Computed values

Ba6Pd2Zn intermetallic, thin (11-20)-oriented layer, roughly 8 angstroms thick, using the ordered phase's crystallographic axes by vdW-DF3-opt2 -> electronic density of states near the Fermi level (within about 0.2 eV) 0.921 states/eV per atom
vanadium cobalt nickel silicide V3CoNi2Si3 (space group P3m1, #156), (11-20) surface plane, 7.4-Å-thick slab by DFT-PBEsol -> electronic density of states near the Fermi level (within about 0.2 eV) 0.846 states/eV per atom